| formula | symmetry | system | method | remark | E<sub>form</sub> [eV] |
|---|---|---|---|---|---|
| LaIrCoSi2 | I-4m2 | neutral Si-on-Co antisite, 25-atom cell, from the pure elements | r²SCAN+rVV10 | - | 1.23 |
| rhombohedral Y<sub>8</sub>Si<sub>3</sub>Te<sub>3</sub>Se | R-3m | neutral vacancy on the yttrium sublattice (6-fold site), 30-atom cell, from the pure elements | r2SCAN | - | 4.42 |
| monoclinic W<sub>3</sub>TaS<sub>7</sub>Se | Pm | neutral vacancy on the tungsten sublattice (next to 4 S and 2 Se), 24-atom cell, from the pure elements | rVV10 | - | 4.71 |
| Ta2MoRh9 | P4/mmm | neutral Rh vacancy (site 2 of 4), 48-atom cell, from the pure elements | r²SCAN+SOC | doubtful: it includes the strain energy of another functional's geometry | 2.85 |
| orthorhombic divanadium pentoxide | Fdd2 | neutral vacancy on the oxygen sublattice (site 2 of 3), 28-atom cell, O-rich | SCAN+rVV10 | doubtful: it includes the strain energy of another functional's geometry | 5.35 |
| tetragonal VMnYSi<sub>2</sub> | I-4m2 | neutral antisite silicon on the manganese sublattice, 25-atom cell, from the pure elements | rMS-RPBEl | doubtful: it includes the strain energy of another functional's geometry | 0.75 |
| cubic ordered In<sub>0.875</sub>Al<sub>0.125</sub> | Fm-3m | neutral vacancy on the indium sublattice (next to 2 Al and 10 In), 32-atom cell, Al-rich | PBEsol | doubtful | 0.24 |
| hexagonal AlGaTi<sub>4</sub>N<sub>2</sub> | P-6m2 | neutral antisite aluminum on the titanium sublattice (site 2 of 2), 32-atom cell, from the pure elements | r²SCAN+SOC | - | 2.01 |
| cubic SnTaK<sub>2</sub>O<sub>6</sub> | Fm-3m | neutral vacancy on the oxygen sublattice, 30-atom cell, from the pure elements | mBEEF | doubtful: it includes the strain energy of another functional's geometry | -0.22 |
| trigonal MoWSi<sub>4</sub>C<sub>6</sub> | P3m1 | neutral vacancy on the carbon sublattice (site 5 of 6), 48-atom cell, from the pure elements | TM | doubtful: it includes the strain energy of another functional's geometry | 1.62 |
| tetragonal VLuNO | P4/mmm | neutral vacancy on the oxygen sublattice, 32-atom cell, from the pure elements | PBEsol | - | 4.94 |
| orthorhombic VMo<sub>3</sub>Se<sub>8</sub> | Pmm2 | neutral vacancy on the molybdenum sublattice (site 3 of 3), 24-atom cell, from the pure elements | rVV10 | - | 4.56 |
| monoclinic AgS<sub>2</sub> | Cc | neutral vacancy on the sulfur sublattice (site 4 of 4), 36-atom cell, S-rich | PET-MAD-S 1.6 (machine-learned potential) | - | 0.59 |
| orthorhombic AlGaCaS<sub>4</sub> | Cmcm | neutral sulfur self-interstitial, 56-atom cell, from the pure elements | PBEsol | - | 0.87 |
| Fe2AlGe | P4/mmm | neutral Al-on-Ge antisite, 32-atom cell, from the pure elements | PBEsol | - | -0.49 |
| monoclinic Zn<sub>3</sub>Mg<sub>3</sub>S<sub>4</sub>Se<sub>2</sub> | Cm | neutral antisite magnesium on the selenium sublattice (next to 1 Mg and 3 Zn), 36-atom cell, from the pure elements | LDA | doubtful: it includes the strain energy of another functional's geometry | 4.13 |
| trigonal Sn<sub>2</sub>TaS<sub>4</sub>Se<sub>2</sub> | P-3m1 | neutral tin self-interstitial, 36-atom cell, from the pure elements | LDA | doubtful: it includes the strain energy of another functional's geometry | 0.01 |
| tetragonal Ga<sub>4</sub>ZnCu<sub>3</sub>Ca<sub>2</sub> | P-4m2 | neutral antisite gallium on the copper sublattice (5-fold site), 30-atom cell, from the pure elements | PBEsol | - | -0.26 |
| tetragonal ZnPtSr | P4/nmm | neutral vacancy on the platinum sublattice, 24-atom cell, from the pure elements | MACE-MPA-0 (machine-learned potential) | - | 2.05 |
| Y3Sc5N8 | Cm | neutral N vacancy (site 5 of 8), 32-atom cell, from the pure elements | BEEF-vdW | doubtful: it includes the strain energy of another functional's geometry | 3.36 |
| MgAg6Al | P-6m2 | neutral Ag vacancy (site 2 of 2), 24-atom cell, from the pure elements | PBEsol | - | 0.96 |
| trigonal Zn<sub>5</sub>MgS<sub>3</sub>Te<sub>3</sub> | P3m1 | neutral vacancy on the tellurium sublattice (site 3 of 3), 36-atom cell, from the pure elements | HSE06 | doubtful: it includes the strain energy of another functional's geometry | 2.35 |
| tetragonal Ga<sub>3</sub>InMg<sub>4</sub>Sr<sub>2</sub> | P-4m2 | neutral antisite magnesium on the gallium sublattice (5-fold site), 30-atom cell, from the pure elements | PET-OMAD-S (machine-learned potential) | - | 1.11 |
| monoclinic LuCa<sub>4</sub>B<sub>3</sub>O<sub>10</sub> | Cm | neutral vacancy on the oxygen sublattice (site 4 of 6), 36-atom cell, from the pure elements | r²SCAN+D4 | - | 6.68 |